Calculated properties

r2SCAN meta-GGA gives an interstitial F atom in CW₂ (No. 162) (most stable site, F next to 8 C and 6 W) a lowest of the three local vibrational mode energies of F (host atoms fixed) of 13 meV, an intermediate ħω of the three localized F modes in a rigid host lattice of 13 meV and a highest F vibrational frequency ħω in the rigid-lattice approximation of 45 meV.
PBEsol ΔSCF on r2SCAN+rVV10 geometries gives a surface Co atom (bonded to 9 Co, and to C and O of the adsorbate; level with the adsorbate-free surface's top heavy atom; one of 3 alike) beside intact adsorbed tricarbonyl(1,3-cyclohexadiene)ruthenium on bare Co(0001) (coverage 1.19 per nm²) (remark: its lab check passed, but had no case like this; its calibration, in a metal, may not carry over; about the mean of a spin-split line) a Co 2p3/2 binding energy (referenced to the Fermi level, calibrated to one measured line) of 778.24 eV.
r2SCAN meta-GGA predicts that Zn2SnO4 (P4122) with F on 6.25% of the O sites (3.1×10²¹ cm⁻³) (periodic array of neutral dopants, site beside 3 Zn and 1 Sn, at the undoped r2SCAN lattice, site symmetry 1, no spin-orbit coupling) (remark: not checked against measurements; another form is close in energy, and other methods may prefer it) has an EF relative to the CB edge (undoped host, rigid bands, equal number of added electrons) of 1.912 eV and a g(EF) of the undoped host in the rigid-band model at equal electron concentration of 3.6e+21 per eV per cm³.
HSE06 ΔSCF predicts that a Zn atom (bonded to 3 O at 1.97 to 2.06 Å and 1 Zn at 2.79 Å; 1.8 Å from the defect's centre; 5.6 Å into the amorphous InGaZn4O7 from the interface) at an O vacancy (charge 0; 5.5 Å into the amorphous InGaZn4O7 from the interface) in a stack of amorphous InGaZn₄O₇ capped with amorphous HfO₂ (remark: atoms' shifts narrowly missed their lab check; one small model of the interface) has a defect-induced shift in the Zn 2p binding energy of the same atom of 0.04 eV.
HSE06 ΔSCF on r2SCAN geometries gives S on O's site next to Zr on Hf's site in monoclinic HfO2 (P21/c) (charge 0, on the O site with 3 Hf at 2.04 to 2.14 Å, atom: S with 4 Hf at 2.37 to 3.18 Å, 1 Zr at 2.55 Å and 8 O at 2.68 to 3.00 Å, part of the defect) (remark: such values missed their lab check, which had only other elements) a S 2p core-level shift with respect to S_O in the 0 charge state of 0.00 eV.
HSE06 hybrid DFT gives Ge substituting for Zr in orthorhombic O₃PbZr (remark: a charge may not be stable; the carriers may be the host's own; the host's gap is unsure) a (3+/4+) level relative to the valence band maximum of 0.23 eV and a (3+/4+) level's depth below the conduction band minimum of 3.69 eV.
PBEsol on r2SCAN geometries predicts that an interstitial Ga atom in NNb (No. 187) (remark: not checked against measurements) has a solution energy of Ga relative to bulk Ga of 9.54 eV.
ωB97M-V/SMD//B3LYP-D4 gives the aqueous oxidation of the Ge-Ge bond of Ge(OGeH3)3-GeH3 (a cluster model of germanium under its native oxide) by peracetic acid (3 further explicit waters, etchant at 1 mol/L, multistep oxidation) (remark: this method missed its lab check) a Gibbs free energy of the reactant complex relative to the separated reactants at 25 °C of 14.6 kJ mol⁻¹, a Gibbs free energy of the intermediate (adduct) relative to the separated reactants at 25 °C of 31.0 kJ mol⁻¹, a ΔG(TS2) vs. separated reactants (Ge–O forming, Ge–Ge and O–O breaking, 2 H transfers, 25 °C) of 105.7 kJ mol⁻¹ and a ΔG of the product complex vs. separated reactants (25 °C) of -352.5 kJ mol⁻¹.
BEEF-vdW on rescaled rev-vdW-DF2 geometries predicts that outward diffusion of S at the N-terminated ε-TaN(10-11) surface (1.2 S atoms/nm², from its most stable site 2.15 to 4.3 Å deep to that on the surface) (remark: not checked against measurements; the saddle leads to a state with a displaced host atom; not the effective barrier, as the route passes a lower minimum that would trap the atom) has an energy of the saddle point relative to the starting site, without zero-point energy of 0.63 eV.
HSE06 hybrid DFT predicts that an O vacancy with added F near the interface of orthorhombic Hf₀.₅Zr₀.₅O₂(100) on amorphous SiO₂ (0.3 Å into the orthorhombic Hf0.5Zr0.5O2 from interface 2) (remark: one site in one model; the defect moves or rebonds away from this site; includes a wider rearrangement of the stack; not checked against measurements) has an E_bind of F (isolated-atom reference, positive = stable against loss of the atom), same charge +1 with and without the atom of 6.09 eV, a binding energy (positive if bound) relative to a free F atom (Fermi level at the VBM of orthorhombic Hf0.5Zr0.5O2) of 1.66 eV, a binding energy (positive if bound) relative to a free F atom (Fermi level at mid-gap of orthorhombic Hf0.5Zr0.5O2) of 4.44 eV and a binding energy (positive if bound) relative to a free F atom (Fermi level at the CBM of orthorhombic Hf0.5Zr0.5O2) of 3.17 eV.
r2SCAN meta-GGA predicts that Cu substituting for Zn in wurtzite OZn (net spin 2 μB at charge +1 and 1 μB at charge 0) (remark: this method missed its lab check) has a (0/+) level relative to the valence band maximum of 0.04 eV and a donor ionization energy (0/+) of 1.22 eV.
r2SCAN meta-GGA predicts that an O atom (bonded to 2 In and 1 Ga; 2.72 Å from the defect) at interstitial H (charge -1; as H on metal; nearest metals Ga at 1.6 Å, In at 2.1 Å, In at 2.6 Å, In at 3.2 Å and In at 3.5 Å) in amorphous In-Ga-O with In:Ga = 2:1 (remark: not checked against measurements; a learned potential made the glass; usually not the lowest form at this charge; without the cell's charged background, about 0.2 eV higher per unit of positive charge; with the core hole its sign may differ) has an initial-state O 1s core-level shift (CLS) from the mean O binding energy in the defect-free film of -0.37 eV and a defect-induced initial-state shift in the O 1s binding energy of the same atom of -0.16 eV.
r2SCAN+rVV10 predicts that a substrate-free Hf₀.₅Zr₀.₅O₂ film with a thickness of 10 cation layers, cut parallel to the (111) plane of the polar Pca21 crystal (polar axis c, Hf and Zr in alternate planes, with 4 H2O taken up on each face and 1 × (H⁺ taken off on the positive face and H⁺ added on the negative face) per 45 Å² cell) (remark: not checked against measurements) has a mean cation q_Bader (cation layer 1 from the +P face) of 2.67 e, a mean cation q_Bader (cation layer 2 from the +P face) of 2.68 e, a mean cation q_Bader (cation layer 3 from the +P face) of 2.67 e, a mean cation q_Bader (cation layer 4 from the +P face) of 2.67 e, a mean cation q_Bader (cation layer 5 from the +P face) of 2.67 e and a mean cation q_Bader (cation layer 6 from the +P face) of 2.67 e.
HISS predicts that Ag substituting for Al in wurtzite AlN (net spin 1 μB at charge -1 and 0 μB at charge -2) (remark: from an extrapolated curve; such barriers missed their lab check, and real ones can be far lower) has a classical barrier for hole capture at charge state -2 (configuration-coordinate diagram) of 1.35 eV.
rev-vdW-DF2 gives the band of the torsion of OH bonded to Hf (the higher in wavenumber of 2 such; one mode per cell) at the reacting site before the step O-Hf(C5H5)(OH)2* + H2O → O-Hf(OH)3* + CpH (earlier: HfCp(NMe2)3 binds at O-H and loses NMe2 as HNMe2, then H2O replaces the grafted group's NMe2 with OH, releasing HNMe2 (twice)) on α-cristobalite SiO₂(101) surface with 4.9 single silanol groups per nm² (1.6 nm² cell) (remark: not checked against measurements; less sure, as it couples to atoms that were held) an IR intensity per cell with the field normal to the surface of 53 km/mol.
r2SCAN meta-GGA gives a Zn atom (bonded to 4 O at 1.97 to 2.06 Å) in non-crystalline In–Ga–Zn oxide with [In]:[Ga]:[Zn] = 4:1:1 (defect-free, quenched sample 6) (remark: such values missed their lab check; a learned potential made the glass) a QCC C_Q for Zn-67 of 16.5 MHz and an EFG asymmetry parameter η of 0.48.
HSE06 hybrid DFT gives Al on Si's site next to Al on Si's site in HfSiO4 (I41/amd) (charge -1, spin 1/2, about Cs symmetry, nucleus: O with 1 Al at 1.73 Å and 2 Hf at 2.04 to 2.18 Å, 2.75 Å from the atom with the most spin, mean of 2 alike) (remark: this charge is never the stable one) an isotropic ¹⁷O hyperfine constant A_iso of -5.01 MHz, a ¹⁷O dipolar hyperfine coupling T (A∥ = a_iso + 2T) of -7.13 MHz, an e²qQ/h for ¹⁷O of -0.90 MHz, an EFG asymmetry parameter η of 0.84, an atomic spin population (Voronoi partitioning) of 0.040 electrons and a s contribution to the site's PAW-sphere spin magnetisation of 0.001 electrons.
r2SCAN meta-GGA gives Ca on Al's site next to Ge on Al's site in alpha-Al2O3 (R-3c) (in its lowest form at each charge) (remark: the supercell may bias an open shell's anisotropy; not checked against measurements) a slope of defect formation energy vs. (001) biaxial tensile strain, charge state +1, Fermi level at VBM of -311 meV/%, a strain sensitivity of the defect formation energy under [100] uniaxial tensile stress, signed minimum over orientations (q = +1, Fermi level at VBM) of -135 meV/% and a max. dE_f/dε over orientations (uniaxial stress ∥ [100], tensile ε > 0, q = +1, EF = E_VBM) of -92 meV/%.
r2SCAN with a full core hole gives an O atom (neighbours Zn at 1.92 Å (which has 4 O), Ga at 1.96 Å (5 O), Zn at 2.05 Å (4 O), Zn at 2.11 Å (4 O)) in amorphous Ga-Zn oxide (Ga:Zn = 1:5) (defect-free, quenched sample 6, 1 eV broadening, energy scale calibrated to ZnO's measured peak) (remark: such values missed their lab check; a learned potential made the glass) an onset energy of the oxygen K-edge NEXAFS spectrum at the 0.25 Mb level of 532.39 eV, an O K-edge XAS intensity-weighted average energy (IWAE, 528–548 eV) of 538.60 eV, an energy of the 1st of 4 peaks in the oxygen K-edge X-ray absorption spectrum of 535.3 eV, an O K-edge photoabsorption peak location (no. 2 of 4) of 540.0 eV, an E_peak (O K-edge absorption, peak 3 of 4) of 543.5 eV and a X-ray absorption peak energy Ep (O K edge, 4th of 4 peaks) of 546.5 eV.
RPBE on r2SCAN geometries predicts that Rh diffusion via vacancies in NTi (No. 225) (on N's site, paired with a vacancy of N) (remark: the same calculation in r2SCAN missed its lab check) has an activation energy of diffusion at a fixed vacancy concentration of 2.94 eV.
DD-r2SCAN predicts that Mn substituting for Ti in rutile O₂Ti (net spin 4 μB at charge -1 and 5 μB at charge -2) (remark: depends on the cell's size; the host also self-traps holes; such values missed their lab check) has a vertical emission energy for radiative hole capture at charge state -2 of 1.21 eV.
r2SCAN meta-GGA predicts that an O atom (bonded to 1 In and 3 Zn; 3.47 Å from the defect) at an O vacancy (charge 0; the missing O was bonded to 4 Zn; nearest metals Zn at 1.6 Å, Zn at 1.8 Å, Zn at 1.9 Å, Zn at 2.1 Å and Zn at 3.5 Å) in amorphous In-Zn-O with In:Zn = 1:3 (remark: not checked against measurements; a learned potential made the glass; with the core hole its sign may differ) has an initial-state O 1s core-level shift (CLS) from the mean O binding energy in the defect-free film of -0.11 eV and a defect-induced initial-state shift in the O 1s binding energy of the same atom of -0.05 eV.
r2SCAN on HSE06 geometries gives Tc on Zr's site in monoclinic ZrO2 (P21/c) (charge +2, spin 1/2, about C1 symmetry, nucleus: Tc with 7 O at 1.81 to 2.34 Å, part of the defect and with the most spin) (remark: transition-metal guests' couplings missed their lab check; the orbital term is left out, and may be large) a ⁹⁹Tc Fermi contact coupling of -295 MHz and a technetium-99 anisotropic hyperfine coupling b (A∥ = a + 2b) of 123 MHz.
DD-RSH-CAM gives Pd on Zn's site in zinc-blende ZnS (F-43m) a shortest Pd–S separation, defect charge -2 of 2.30 Å and a Pd off-site displacement, q = -2 of 0.74 Å.
G0W0@ωB97X-D3(BJ)//ωB97X-D3(BJ) predicts that gaseous TaClBr4 (name: tetrabromochlorotantalum) (remark: not checked against measurements) has an EB of occupied level 13 (numbered from the HOMO, degenerate levels grouped) of 25.1 eV.
r2SCAN meta-GGA gives a Ga atom (bonded to 4 O; to 5 O without the defect; 2.40 Å from the defect) at an O vacancy (charge 0; the missing O was bonded to 3 In and 1 Ga; nearest metals In at 1.7 Å, In at 2.0 Å, In at 2.4 Å, Ga at 2.4 Å and Ga at 3.4 Å) in amorphous In-Ga-O with In:Ga = 1:1 (remark: such values missed their lab check; a learned potential made the glass) a nuclear quadrupole coupling constant C_Q of ⁷¹Ga of 12.0 MHz and an EFG asymmetry parameter η of 0.39.
optB88-vdW//rev-vdW-DF2 predicts that the reaction CHCHCHCHCCH* + O* → CHCCHCHCCH* + OH* on W(110) (remark: the same calculation in rev-vdW-DF2 missed its lab check) has a reaction barrier referenced to the separately adsorbed reactants of 1.73 eV.
ωB97M-V/C-PCM//B3LYP-D4 predicts that the aqueous cleavage of the Si-H bond of SiH(GeH3)2-H (a cluster model of SiGe) by OH⁻ with N(CH3)4⁺ (3 further explicit waters, etchant at 1 mol/L, its parts already together, associative path) (remark: this method missed its lab check; in ωB97M-V/SMD it lies below a neighboring minimum, so is no barrier from that side) has a free energy of the H-transfer transition state TS3 relative to the isolated reactants at 25 °C of 39.7 kJ mol⁻¹.
r2SCAN molecular dynamics gives one impact of a neutral 50 eV Ar atom on clean Si₀.₅Ge₀.₅(100)-p(2×2) surface with buckled dimers (incident along the normal, on a line that passes 0.80 Å from Ge at the top and 1.81 Å from Ge 1.5 Å below the top, slab at 0 K, depths below the host's highest atom, negative above it) (remark: one trajectory, not a mean) a slab kinetic energy at 24.1 fs of 18.92 eV, a slab kinetic energy at 30.4 fs of 22.60 eV, a slab kinetic energy at 42.5 fs of 22.76 eV, a slab kinetic energy at 75.5 fs of 32.66 eV, a slab kinetic energy at 198.7 fs of 14.80 eV and a slab kinetic energy at 276.7 fs of 13.78 eV.
r2SCAN-D4//ωB97X-D3(BJ) predicts that the gas-phase dissociative ionization e⁻ + Rh(iPr-amd)(C2H4) → Rh(C2H4)⁺ + iPr-amd + 2 e⁻ (iPr-amd: N,N'-diisopropylacetamidinato) (remark: not checked against measurements) has a 0 K thermochemical limit for the reaction of 10.41 eV.
LAK ΔSCF on r2SCAN geometries predicts that a Hf atom (bonded to 5 O at 2.02 to 2.21 Å, 1 H at 2.14 Å and 1 N at 2.42 Å; bonded to the added H; 2.5 Å into the amorphous HfO2 from the electrode's outer plane) at interstitial H (1.6 Å into the amorphous HfO2 from the electrode's outer plane) in a stack of TiN(001)/amorphous HfO₂/TiN(001) (remark: atoms' shifts narrowly missed their lab check; one small model of the interface; the stack has a lower, rebuilt form; includes a wider rearrangement of the stack; atoms move off their sites; a final state screened by an electron from the metal, up to 1 eV under the poorly screened one; the oxide's binding energies are probably too high) has an EB^F(Hf 4f, solid) − EB^V(Hf 4f, HfF₄ gas) of -7.99 eV.
r2SCAN with HSE06 band edges + a polaron self-interaction correction predicts that K on Al's site in Ga7AlAs8 (F-43m) (an ordered alloy, with the pure elements as reservoirs) (remark: not converged with the cell's size; not checked against measurements) has an E_form (EF at midgap) of 3.52 eV and a favoured charge state with the Fermi energy at the middle of the band gap of -1 e.